Computed values

Calculations on MgCd3STe3 (P3m1) with hybrid DFT (HSE06) yield a ΔE_f of -0.74 eV/atom.
Calculations on RhAuRb2F6 (Fm-3m, #225) with hybrid DFT (HSE06) yield a ΔE_f of -2.00 eV/atom.
Calculations on CaCuBi (P63/mmc) with PET-OMat-S (machine-learned potential) yield a ΔE_f of -0.45 eV/atom.
With hybrid DFT (HSE06), we obtain for B4NP2As (Pmm2, #25) a ΔE_f of -0.18 eV/atom.